DFT results

Task: estimate the BEEF-vdW, on RPBE's structures result for orthorhombic PtGe (011).
Answer: O adsorption energy (BEEF-vdW) 1.00 eV, ΔE_CO* (BEEF-vdW) -0.47 eV and oxygen adsorption energy minus CO adsorption energy calculated with the BEEF-vdW functional 1.47 eV

Task: estimate the BEEF-vdW, on RPBE's structures result for Fe2 Ga1 Si1 (102) (space group P4/mmm).
Answer: O adsorption energy (BEEF-vdW) -0.75 eV, C adsorption energy (BEEF-vdW) 2.25 eV and E_ads(C) − E_ads(O) (BEEF-vdW) 3.01 eV

Task: estimate the BEEF-vdW, on RPBE's structures result for N2 Nb1 Y1 (10-14) (space group R-3m) (slab: large).
Answer: O adsorption energy (BEEF-vdW) -1.06 eV

Task: estimate the BEEF-vdW, on RPBE's structures result for the (111) surface of Sc2Pd (space group Fd-3m).
Answer: O adsorption energy (BEEF-vdW) -3.88 eV, ΔE_CO* (BEEF-vdW) -2.67 eV and oxygen adsorption energy minus CO adsorption energy calculated with the BEEF-vdW functional -1.21 eV

Task: estimate the BEEF-vdW, on RPBE's structures result for Co1 Fe2 Lu1 (0001) (space group R-3m).
Answer: O adsorption energy (BEEF-vdW) -1.40 eV, C adsorption energy (BEEF-vdW) 0.95 eV and E_ads(C) − E_ads(O) (BEEF-vdW) 2.35 eV

Q: What does BEEF-vdW, on RPBE's structures give for Cu3 O5 Sr2 (111) (space group Cmmm)?
A: The O adsorption energy (BEEF-vdW) is 1.58 eV, the ΔE_OH* (BEEF-vdW) is -0.28 eV and the oxygen adsorption energy minus OH adsorption energy calculated with the BEEF-vdW functional is 1.86 eV.

Task: estimate the BEEF-vdW, on RPBE's structures result for Cl1 La2 N1 (0001) (space group R-3m).
Answer: O adsorption energy (BEEF-vdW) -3.05 eV

Q: What does BEEF-vdW, on RPBE's structures give for the (010) surface of Cu6ZnGa3 (space group P21/m) (slab: large) (remark: relaxed again to a volume 8% larger than its try's)?
A: The O adsorption energy (BEEF-vdW) is 0.26 eV, the S adsorption energy (BEEF-vdW) is -1.03 eV and the E_ads(O) − E_ads(S) (BEEF-vdW) is 1.29 eV.

Task: estimate the BEEF-vdW, on RPBE's structures result for Ca1 Pd4 Sb2 (211) (space group P42/mnm) (slab: large).
Answer: O adsorption energy (BEEF-vdW) 0.04 eV

Q: What does BEEF-vdW, on RPBE's structures give for the (111) surface of W2Co21B6 (space group Fm-3m)?
A: The O adsorption energy (BEEF-vdW) is -1.04 eV.

Q: What does BEEF-vdW, on RPBE's structures give for Nb3 Se4 (0001) (space group P63/m) (slab: large)?
A: The O adsorption energy (BEEF-vdW) is -1.83 eV.

Task: estimate the BEEF-vdW, on RPBE's structures result for the (001) surface of Mg5Zr3 (space group P4/mmm).
Answer: O adsorption energy (BEEF-vdW) -2.05 eV

Task: estimate the BEEF-vdW, on RPBE's structures result for Al4 Co5 Mn1 (110) (space group P4/mmm).
Answer: O adsorption energy (BEEF-vdW) -0.84 eV

Task: estimate the BEEF-vdW, on RPBE's structures result for 1T-TiTe2 (0001) (space group P-3m1).
Answer: O adsorption energy (BEEF-vdW) 0.22 eV, ΔE_OOH* (BEEF-vdW) 4.53 eV and oxygen adsorption energy minus OOH adsorption energy calculated with the BEEF-vdW functional -4.31 eV

Task: estimate the BEEF-vdW, on RPBE's structures result for Fe1 Mn3 Si4 (10-11) (space group R3).
Answer: O adsorption energy (BEEF-vdW) -0.69 eV